Calculated properties

formula	space group	case	functional	remark	true stress at the onset of the first instability (soft phonon mode) [GPa]	tensile ε_eng at instability onset [%]
disilicon dinitride oxide	Cmc2₁	sinoite structure, axes c < b < a, uniaxial tension along [100], other stresses relaxed	DFT-r2SCAN	not checked against measurements; approximate; only a few wavevectors were tested	69.3	27.6